Computed values

Within ωB97X-D3(BJ), gaseous WCp(CO)2 (name: dicarbonyl(cyclopentadienyl)tungsten) (remark: a ground state's spin is unsure) is found to have a shortest W-C distance (center to ligand) of 1.993 Å, a longest W-C distance (center to ligand) of 2.389 Å, a C-W-C angle of 87 degrees and a C-W-Cp angle of 136 degrees.

Within ωB97X-D3(BJ), gaseous W(CO)5 (name: pentacarbonyltungsten) is found to have a shortest W-C distance (center to ligand) of 1.943 Å, a longest W-C distance (center to ligand) of 2.059 Å, a smallest C-W-C angle of 89 degrees and a largest C-W-C angle of 178 degrees.

gaseous WCpH⁺ (quartet, cation of: (cyclopentadienyl)hydridotungsten) was studied in ωB97X-D3(BJ), where its shortest W-C distance (center to ligand) equals 2.285 Å, its longest W-C distance (center to ligand) equals 2.301 Å, its W-H distance (center to ligand) equals 1.770 Å and its Cp-W-H angle equals 178 degrees.

gaseous W(CO)4(NCMe)⁺ (doublet, cation of: (acetonitrile)tetracarbonyltungsten) was studied in ωB97X-D3(BJ), where its shortest W-C distance (center to ligand) equals 1.994 Å, its longest W-C distance (center to ligand) equals 2.073 Å, its W-N distance equals 2.159 Å, its smallest C-W-C angle equals 88 degrees, its largest C-W-C angle equals 179 degrees and its smallest C-W-N angle equals 90 degrees.

gaseous W(CO)4(CNMe) (name: tetracarbonyl(methyl isocyanide)tungsten) was studied in ωB97X-D3(BJ), where its shortest W-C distance (center to ligand) equals 1.936 Å, its longest W-C distance (center to ligand) equals 2.137 Å, its smallest C-W-C angle equals 88 degrees and its largest C-W-C angle equals 177 degrees.

Within ωB97X-D3(BJ), gaseous W(CO)2(NH3) (name: amminedicarbonyltungsten) is found to have a shortest W-C distance (center to ligand) of 1.905 Å, a longest W-C distance (center to ligand) of 1.949 Å, a W-N distance of 2.292 Å, a C-W-C angle of 72 degrees, a smallest C-W-N angle of 125 degrees and a largest C-W-N angle of 163 degrees.

Within PBE0-D3(BJ), gaseous W(CO)4 is found to have a shortest W-C distance (centre to ligand) of 1.912 Å, a longest W-C distance (centre to ligand) of 2.030 Å, an intrinsic atomic orbital charge on the central W of 0.26 e and a Bader charge on the central W of 1.35 e.

gaseous W(CO)4⁺ (doublet, cation of: tetracarbonyltungsten) was studied in ωB97X-D3(BJ), where its shortest W-C distance (center to ligand) equals 1.986 Å, its longest W-C distance (center to ligand) equals 2.104 Å, its smallest C-W-C angle equals 84 degrees and its largest C-W-C angle equals 178 degrees.

Within ωB97X-D3(BJ), gaseous WCp2H2⁻ (doublet, anion of: bis(cyclopentadienyl)dihydridotungsten) (remark: the ion is at best metastable) is found to have a shortest W-C distance (center to ligand) of 2.147 Å, a longest W-C distance (center to ligand) of 2.850 Å, a W-H distance (center to ligand) of 1.743 Å, a Cp-W-Cp angle of 129 degrees, a smallest Cp-W-H angle of 108 degrees and a largest Cp-W-H angle of 112 degrees.

Within ωB97X-D3(BJ), gaseous W(C2H4)(CO)5⁺ (doublet, cation of: pentacarbonyl(ethylene)tungsten) is found to have a shortest W-C distance (center to ligand) of 2.080 Å, a longest W-C distance (center to ligand) of 2.360 Å, a smallest C-W-C angle of 88 degrees, a largest C-W-C angle of 180 degrees, a smallest C-W-C2H4 angle of 90 degrees and a largest C-W-C2H4 angle of 180 degrees.

gaseous W(CO)4(N2) (name: tetracarbonyl(dinitrogen)tungsten) was studied in ωB97X-D3(BJ), where its shortest W-C distance (center to ligand) equals 1.936 Å, its longest W-C distance (center to ligand) equals 2.054 Å, its W-N distance (center to ligand) equals 2.155 Å, its smallest C-W-C angle equals 88 degrees, its largest C-W-C angle equals 174 degrees and its smallest C-W-N angle equals 92 degrees.

Within ωB97X-D3(BJ), gaseous W(iPr)F5⁺ (doublet, in loosely held pieces, cation of: pentafluoro(isopropyl)tungsten) (remark: DFT may falsely share the charge between the ion's pieces) is found to have a shortest W-C distance of 3.475 Å and a shortest W-F distance of 1.801 Å.